Computed values

rev-vdW-DF2 gives a sheet of TaSSe (P21/m) (2 layers) a DOS within ~0.2 eV of EF of 0.483 states/eV per atom.
r2SCAN+D3(BJ) gives a (0001) film of Cu3Sn (about 9 Å thick, with Au for the outermost Sn) (remark: doubtful) a DOS within ~0.2 eV of EF of 0.260 states/eV per atom.
GGA-PBEsol gives h-TiAl2 a DOS within ~0.2 eV of EF of 0.432 states/eV per atom.
revPBE gives a (010)-oriented slab of BaScGeSi (thickness t ≈ 8 Å (ordered-cell indices), Sn substitution at the outermost Ge sites) a DOS within ~0.2 eV of EF of 0.749 states/eV per atom.